DFT results

Substitutional As on the S site (As_S) in alabandite (MnS) (on 1 of 16 sublattice sites) was studied in PBE (remark: not the ground state), where its DOS within ~0.4 eV of E_F equals 0.541 states/eV per atom, its near-E_F spin polarization equals -12.98 %, its net magnetic moment of the simulation cell (spin only) equals 69.95 μ_B and its largest on-site spin moment equals 3.986 μ_B.
rhombohedral Co3Ge2SeS (R3m) was studied in PET-OMat-S (machine-learned potential), where its cell volume per atom equals 14 A^3/atom.
A sheet of α-MgCl2 (R-3m) (2 layers) was studied in LDA, where its electron affinity equals 2.8 eV.
Within PBEsol, a neutral Se vacancy defect (Vac_Se) in monoclinic Li3PS2Se2 (C2) (periodic cell with 32 atoms) is found to have an average outward breathing displacement of the defect's nearest neighbours of 0.069 Å and a maximum host-atom displacement Δr_max of 1.055 Å.
Within r²SCAN, a neutral Ti vacancy (site 1 of 2) in Ti4Si3Ge (P2/m) (32-atom cell) is found to have a DOS within ~0.4 eV of E_F of 0.570 states/eV per atom.
cubic ordered Sn0.5Si0.5 (F-43m) was studied in PBE, where its maximum zone-centre vibrational frequency of the computational cell equals 336.9 cm^-1.
The (001) surface of V4GaS8 (F-43m) (4.9 Å film) was studied in PBE, where its average nearest-neighbor distance equals 2.301 Å, its geometric slab thickness excluding atomic radii equals 2.845 Å and its shortest interatomic distance equals 2.265 Å.
monoclinic Bi2Sb2Se3Te3 (0 1 0) (Cm) (4.2 Å slab) was studied in PBE, where its calculated band gap E_g equals 1.5 eV.
orthorhombic TiSe (0 0 1) (Pnma) (15.7 Å slab) was studied in LDA, where its DOS within ~0.2 eV of E_F equals 0.937 states/eV per atom.
Within PBEsol, a neutral Se vacancy (site 3 of 4) in TaNb3Se8 (P2/m) (24-atom cell, from the pure elements) is found to have a formation energy of 3.3 eV.
Substitutional Ga on the Si site (Ga_Si) in β-Si3N4 (P63/m) (on 1 of 12 sublattice sites) was studied in LDA (remark: doubtful: the moment doesn't fit the electron count, so bands are partly filled on this k-mesh), where its calculated largest E_g near the Fermi energy equals 4.146 eV and its calculated energy gap between occupied and unoccupied states equals 0.000 eV. In experiments on undoped Si3N4 (amorphous), the band gap is 4.8 eV (photoelectron spectroscopy).
Substitutional S on the C site (S_C) (site 1 of 3) in monoclinic Ti6C5N (C2/m) (on 1 of 15 sublattice sites) was studied in PBE, where its DOS within ~0.4 eV of E_F equals 0.235 states/eV per atom.
trigonal SnSSe (P3m1) was studied in HSE06@PBE, where its calculated direct gap E_g,dir equals 1.551 eV.
monoclinic InGaSSe (Cm) was studied in PBE+D3(BJ), where its cell volume per atom equals 25 A^3/atom.
In3Al2As2P3 (Cm) was studied in PBE, where its density equals 4.233 g/cc, its average nearest-neighbor distance equals 2.482 Å, its a equals 21.55 Å, its length of lattice vector b equals 4.141 Å, its lattice constant c equals 5.856 Å and its lattice angle β of the conventional cell equals 105.7 °.
Within r²SCAN+SOC, B1 ZrN (0 0 1) (4.6 Å slab) is found to have a DOS within ~0.2 eV of E_F of 0.459 states/eV per atom.
Sn substituting for In in In2PSb (P-4m2) (25% Sn) was studied in PBE, where its lattice constant c equals 6.182 Å, its average of the 4 shortest interatomic distances from the doping site equals 2.774 Å and its atomic volume change ΔΩ/Ω_0 equals 1.992 %.
trigonal In2AlSb3 (11-20) (P3m1) (4.5 Å slab) was studied in HSEsol, where its electron affinity equals 3.6 eV.
Within r²SCAN, rock-salt HfC is found to have a DOS within ~0.4 eV of E_F of 0.120 states/eV per atom.
Within PBE, substitutional O on the N site (O_N) (site 3 of 6) in trigonal ordered Sc0.5Al0.5N (P3m1) (on 1 of 18 sublattice sites) is found to have a net magnetic moment of the simulation cell (spin only) of 1 μ_B and a largest on-site spin moment of 0.147 μ_B.
Within r²SCAN, SnGeSi18 (Cm) is found to have a cell volume per atom of 21 A^3/atom.
Within HSE06@PBE, an atomically thin sheet of rhombohedral ordered InSe0.5S0.5 (R3m) (4-layer-thick film) (remark: doubtful) is found to have an electron affinity of 5.0 eV.
Within PBE, orthorhombic TaNbAsP (0 1 0) (Imm2) (5.1 Å slab) is found to have an electron work function of 4.4 eV.
Within PBEsol, Ag6NbVO8 (C2) (remark: doubtful) is found to have an electron effective mass of 1.58 m₀.
Within PBEsol, monoclinic NaNiO2 (1 0 0) (10.1 Å slab) is found to have an electron work function of 5.2 eV.
Within r²SCAN, Sb substituting for Nb (site 1 of 2) in NbSiC2 (P3m1) (1 in 8) is found to have a ΔE_sub of 3.6 eV.
trigonal Cd2AsCl (P3m1) was studied in PBE (remark: without LO-TO splitting), where its top zone-centre optical mode equals 199 cm^-1.
Within HSE06, a neutral Al vacancy defect (Vac_Al) (site 2 of 7) in rhombohedral Al7As4Sb3 (R3m) (periodic cell with 42 atoms) (remark: doubtful) is found to have a net magnetic moment of the simulation cell (spin only) of 0.500 μ_B and a largest on-site spin moment of 0.158 μ_B.
Within PBE, tetragonal ordered Si0.25Ge0.75 (P-4m2) is found to have a bulk modulus of 67 GPa.
The (001) surface of pyrite-type PtBi2 (Pa-3) (6.7 Å film) was studied in PBE (remark: doubtful), where its DOS within ~0.2 eV of E_F equals 0.303 states/eV per atom.
Bi substituting for Te (site 2 of 3) in WMoSeTe3 (P-3m1) (1 in 18) was studied in rev-vdW-DF2 (remark: doubtful), where its net magnetic moment of the simulation cell (spin only) equals 0.202 μ_B and its largest on-site spin moment equals 0.030 μ_B.
Within PBEsol, tetragonal Fe2CoPd (1 1 0) (P4/mmm) (3.8 Å slab) is found to have an electron work function of 4.7 eV.